{"formula": "InGaZnO4 in the amorphous state", "case": "O atom (bonded to 2 In and 2 Zn; to 1 In and 2 Zn without the defect; 2.72 Å from the defect) at interstitial H (charge -1; as a hydroxyl; nearest metals Zn at 2.1 Å, Ga at 2.4 Å, In at 2.5 Å, Zn at 2.6 Å and Zn at 2.7 Å)", "xc": "LAK on r2SCAN geometries", "remark": "such values missed their lab check; a learned potential made the glass; metals trap two of the electrons, and in HSE06 such forms are almost never as stable as charge +1; includes a lasting rearrangement of the glass", "oxygen-17 quadrupolar coupling C_Q [MHz]": 2.49}